formula	method	Rh-N distance to the leaving ligand in the reactant [Å]	total Wiberg-Mayer bond order to the leaving ligand	relaxed force constant of the bond that breaks [N/m]	Bader charge on the leaving ligand in the reactant [e]	electronic dissociation energy to unrelaxed fragments [kJ/mol]
the gas-phase reaction RhCp(CO)(NMe3) → RhCp(CO) + NMe3	PBE0-D3(BJ)	2.171	0.33	130	0.16	155